- TlPbBiF6 (space group #156): r2SCAN+rVV10 density 7.56 g/cm³, energy above competing phases 63 meV/atom, cohesive energy 3.91 eV/atom
- LaTc2Si2 (space group I4/mmm): DFT (r2SCAN) (remark: the magnetic order is undecided) largest atomic moment 0.38 μB, magnetisation 0.00 T, size of the spin polarisation at Fermi level 0.0 %, lead of parallel spins over the best other order -2 meV per magnetic atom
- KTlTe2 (space group #194): r2SCAN+rVV10 lowest optical vibration 29 cm⁻¹, highest vibration at Γ, with the longitudinal shift 190 cm⁻¹
- Pd3Bi2S2 (space group #12): DFT (r2SCAN) density 8.91 g/cm³, energy above competing phases 11 meV/atom, cohesive energy 3.63 eV/atom, states at Fermi level 0.29 per eV per atom
- K2AgVO5 (space group #11): hybrid DFT (HSE06) calculated least direct gap 2.79 eV
- matlockite-type bismuth chloride oxide: DD-RSH-CAM with spin-orbit coupling calculated band gap 3.91 eV; vs experiment: band gap = 3.4 eV (matlockite (PbFCl type), approximate)
- MoTcRh2 (space group #119): isotropic Eliashberg theory in PBEsol superconducting temperature by isotropic Eliashberg theory 8.3 K
- Mg2Pd5CdPb2 (space group #160): r2SCAN, at 300 K with vibrations volume at 300 K with vibrations by r2SCAN 17.95 Å³ per atom
- PON (space group P32): DFT (r2SCAN) volume 11.2 Å³ per atom
- BiTaOF6 (space group #67): DFT (r2SCAN) formation energy -2.99 eV per atom
- orthorhombic copper germanium selenide (space group #44): DFT (r2SCAN) formation energy -0.29 eV per atom; vs experiment: formation enthalpy = -174.5 kJ/mol (298 K, EMF)
- PtTl4 (space group #229): DFT (PBEsol) magnetic moment 0.00 μB per atom
- LiMgIn2 (space group #25): DFT (r2SCAN) share of sunlight that a flat surface absorbs 20 %, plasmonic quality −ε1/ε2 at 250 nm 2.62, reflectance at 250 nm 77 %, transmittance of daylight through a film 10 nm thick 24 %, contrast of the reflectance between polarisations at 250 nm 3 points, ratio of the second-greatest to the greatest of the three principal plasma energies 0.81
- chalcopyrite cadmium germanium arsenide: r2SCAN+D4 electron effective mass 0.03 electron masses; vs experiment: electron mass = 0.035 m_e (chalcopyrite, 300 K)
- CuScTe2 (space group #9): hybrid DFT (HSE06) magnetic moment 0.00 μB per atom
- Sr2HgS3 (space group #12), temperature: 300: Boltzmann equation in PET-MAD (on a structure that the potential relaxed and DFT didn't) mean lattice thermal conductivity at 300 K by the Boltzmann equation in a learned potential 3.50 W/(m K), lattice thermal conductivity in its best direction at 300 K by the Boltzmann equation in a learned potential 4.70 W/(m K), lattice thermal conductivity in its worst direction at 300 K by the Boltzmann equation in a learned potential 2.20 W/(m K), ratio of the best direction's lattice thermal conductivity to the worst's at 300 K by the Boltzmann equation in a learned potential 2.13, mean lattice thermal conductivity with one isotope of each element at 300 K by the Boltzmann equation in a learned potential 3.50 W/(m K), mean width of the phonons, as a share of their frequency, at 300 K by the Boltzmann equation in a learned potential 2.0 %
- double perovskite Cs2AgAsCl6 (space group #225): hybrid DFT (HSE06) calculated band gap 2.05 eV
- BiSbTeS2 (space group #166): r2SCAN+rVV10 magnetic moment 0.00 μB per atom
- Na2TlAlTe4 (space group I-42m): r2SCAN, of the electrons alone birefringence 0.563, refractive index 3.075
- ordered K0.5Na2.5H2F (space group #12): hybrid DFT (HSE06) calculated least direct gap 5.06 eV
- ZrTi2S6 (space group P21/m): r2SCAN+rVV10 (remark: without LO-TO splitting) highest zone-center phonon 375 cm⁻¹
- ScAlTe (space group P4/nmm), wavelength: 800, thickness: 10: DFT (PBEsol) least plasma energy over polarisations 3.76 eV, reflectance at 800 nm 50 %, plasmonic quality −ε1/ε2 at 800 nm 0.00, lightness L* 74, redness a* -4, yellowness b* -1
- BaHfV2O8 (space group #164): DFT (r2SCAN) calculated band gap 3.54 eV
- Si7O13 (space group #4): r2SCAN, averaged at 300 K mean hole mass 0.92 mₑ
- LaDyOSe2 (space group P4/nmm): DFT (r2SCAN) formation energy -2.76 eV per atom
- cubic cesium potassium antimonide: r2SCAN+rVV10 magnetic moment 0.00 μB per atom
- Ti(SeO3)2 (space group P-3): DFT (r2SCAN) electronic permittivity 4.49
- Bi2CdTe4 (space group #166): r2SCAN+rVV10 density 7.51 g/cm³, energy above competing phases 20 meV/atom, cohesive energy 2.67 eV/atom
- BaLaPt2Sb2 (space group #164): DFT (r2SCAN) density 9.06 g/cm³, energy above competing phases -23 meV/atom, cohesive energy 4.98 eV/atom, states at Fermi level 0.25 per eV per atom
- elpasolite K2LiScF6: DFT (r2SCAN) electronic permittivity 2.15, lowest optical vibration at Γ 62 cm⁻¹, highest vibration at Γ, with the longitudinal shift 576 cm⁻¹, mean frequency of the polar vibrations 164 cm⁻¹
- Hf7Al6 (space group R-3m): PBEsol, at 300 K with vibrations volume at 300 K with vibrations by PBEsol 18.72 Å³ per atom
- ZnV2O6 (space group Amm2): DFT (r2SCAN) magnetic moment 0.00 μB per atom